First-principles data

Compound  Space group  Case  Theory  Remark  Result
calcium palladium hydride (CaPdH2)  R-3m, no. 166  -  M06-2X  -  calculated band gap 3.54 eV
indium gallium arsenide (In6GaAs7)  R3m, no. 160  -  r2SCAN  -  formation energy per atom -0.39 eV/atom
barium strontium oxide (Ba3SrO8)  Imm2, no. 44  -  HSE06  -  calculated band gap 4.14 eV
In3AsO4  P6_3, no. 173  -  PBEsol  -  Debye temperature from elastic wave velocities 186.5 K
intermetallic PdIn2  P4/mmm, no. 123  -  PBEsol  -  lowest zone-center optical phonon frequency (negative if imaginary) 69.36 cm^-1; phonon resistivity ρph perpendicular to c at room temperature 12.34 μΩ cm; e-ph resistivity at room temperature (I ∥ c) 8.759 μΩ cm; electron-phonon interaction constant lambda 0.427; electron mean free path at room temperature 10.38 nm
intermetallic MoMn4  I4/m, no. 87  -  r2SCAN  doubtful; without LO-TO splitting  highest-frequency Γ mode without LO–TO splitting 236 cm^-1
copper cadmium gallium telluride (CuCdGaTe3)  Cm, no. 8  -  r2SCAN  without LO-TO splitting  highest-frequency Γ mode without LO–TO splitting 213 cm^-1
Ge2Te3  P-31m, no. 162  -  r2SCAN+rVV10  -  cell volume per atom 29.5 Å³/atom
intermetallic TaRhNiMn  I-4m2, no. 119  -  MACE-MPA-0 (machine-learned potential)  not the ground state  formation energy per atom -0.30 eV/atom
barium zirconium titanium nitride (Ba2ZrTiN4)  P4mm, no. 99  -  MN15-L  -  me* 0.33 m_e
magnesium mercury zinc selenide (MgHg2ZnSe4)  R3m, no. 160  uniaxially strained by +2.4% along [0001]  r2SCAN  -  elastic strain energy 3.220 meV per atom; stress along the uniaxial loading direction (positive for tension) 1.624 GPa
ScC3O6H3  R3m, no. 160  -  r2SCAN  -  crystal density 2.678 g cm⁻³; average nearest-neighbor distance 1.255 angstrom; a-axis lattice constant 10.01 angstrom; cell parameter along the c axis 3.861 angstrom; ⟨dNN⟩ (Sc site, 9-fold coordination) 2.345 angstrom